Computed values

compound; system; theory; remark; result
SrHfO3/KNbO3 on Sr0.5Pb0.5HfO3(001); -; a dielectric-dependent hybrid + spin-orbit coupling; this method failed a lab check: barrier for electrons; electron barrier from the first layer into the second layer -2.986 eV
P63/mmc Cr2AlC(0001) on P42/mnm SnO2(101); -; r²SCAN+rVV10 with HSE06 band edges; this method failed a lab check: a barrier's change between two metals on one substrate; "n-type barrier height -0.20 eV; p-type barrier height 3.05 eV"
K(110) on Na2O(110) (antifluorite structure); -; r²SCAN+rVV10; this method failed a lab check: a work of adhesion's change between two substrates; "interface separation energy 0.47 J m-2; min(W_sep, 2γ_metal) 0.26 J m-2; equilibrium contact angle 0 degrees"
VH₂/β-Ga₂O₃(010) stack; -; r²SCAN with HSE06 band edges; this method failed its lab check; "n-type barrier height 0.24 eV; p-type barrier height 3.94 eV"
film of Pm3̄m BaZrO₃(100) on Pnma MoO₃(100); -; r²SCAN+rVV10; -; "work of separation per unit area 0.47 J m-2; minimum atom–atom distance between film and substrate 2.44 angstrom; dipole potential step across the interface -1.05 eV"
C-for-N substitution at the Pd/GaN interface, Pd(001) on GaN(0001); areal density 1.42 × 10¹⁴ cm⁻²; HSE06; "the cell has a built-in field; a lone dopant may differ; an idealized interface; the same calculation in r2SCAN failed its lab check on Si and Ge"; "Schottky barrier height for electrons 1.79 eV; φB,p 1.40 eV"
amorphous Mg0.6Al0.4O1.2 on monolayer MoS2; -; r²SCAN with hybrid band edges; "a learned potential made the glass; this method failed its lab check"; "electron barrier from the semiconductor into the insulator 2.762 eV; hole barrier from the semiconductor into the insulator 1.548 eV"
film of Fd3̄m YPt₂(100) on Pnma Sr₂Sn(001); -; r²SCAN+rVV10; this method failed a lab check: work of separation; work of separation per unit area 1.93 J m-2
TiN(001) coating on Zr-terminated SrZrO₃(010); -; r²SCAN+rVV10; -; film–substrate separation 2.11 angstrom
Fe(110) coating on MoO₂(010); -; r²SCAN+rVV10; -; "interface separation energy 2.70 J m-2; min(W_sep, 2γ_metal) 2.70 J m-2; equilibrium contact angle 93 degrees; film–substrate separation 1.41 angstrom"
Ni₂Ge/3C-SiC(110) stack; -; r²SCAN with HSE06 band edges; this method failed its lab check; "n-type barrier height 0.62 eV; p-type barrier height 1.61 eV"
B substituting for Ge at the Al(001)/Ge(001) interface; areal density 1.55 × 10¹⁴ cm⁻²; HSE06; "an idealized interface; the same calculation in r2SCAN failed its lab check"; n-SBH shift relative to the undoped interface 0.25 eV
amorphous Nb₀.₈B₀.₂O₂.₃/GaN stack; -; dielectric-dependent PBE0; a learned potential made the glass; computed Eg of the dielectric 5.127 eV
CuAu(101) on Mg-ended KMgF3(001) (cubic perovskite structure); -; r²SCAN+rVV10; this method failed a lab check: a work of adhesion's change between two substrates; "interface separation energy 0.52 J m-2; min(W_sep, 2γ_metal) 0.52 J m-2; equilibrium contact angle 129 degrees"
Ir₂Si/Si(001) stack, with segregated W; -; r²SCAN with HSE06 band edges; this method failed its lab check; "n-type barrier height 0.71 eV; p-type barrier height 0.41 eV"
Ge–Si₀.₁₅₆₂₅Ge₀.₈₁₂₅Sn₀.₀₃₁₂₅ heterointerface, strained to Ge (001); -; HSE06 + spin-orbit coupling; -; "electron barrier from the first layer into the second layer 0.014 eV; hole barrier from the first layer into the second layer 0.081 eV; computed band gap Eg of the first layer 0.716 eV; computed band gap Eg of the second layer 0.811 eV"